compound; space group; case; method; donor ionization energy ΔE_D from the conduction band edge [eV]; E_A − E_V [eV]; deepest defect level measured from the nearest band edge [eV]
monoclinic Cu2P7; #12; hafnium dopant on a phosphorus site (HfP); r2SCAN, against HSE06's band edges; 0.59; 1.27; 0.59